First-principles data

Formula	Case	Theory	Remark	Result
amorphous In-Zn oxide (In:Zn = 2:1)	In atom (bonded to 5 O at 2.06 to 2.34 Å), defect-free, quenched sample 3	r²SCAN	such values missed their lab check, which had only other elements; a learned potential made the glass	¹¹⁵In NMR quadrupolar coupling parameter C_Q -240 MHz; electric-field-gradient (EFG) asymmetry η 0.33
a-InZnO (In:Zn = 5:1)	In atom (bonded to 5 O; to 6 O without the defect; 2.29 Å from the defect) at an O vacancy (charge +2; the missing O was bonded to 3 In; nearest metals In at 2.3 Å, In at 2.4 Å, In at 2.4 Å, In at 3.2 Å and In at 3.5 Å)	LAK on r2SCAN geometries	such values missed their lab check, which had only other elements; a learned potential made the glass	¹¹⁵In NMR quadrupolar coupling parameter C_Q 303 MHz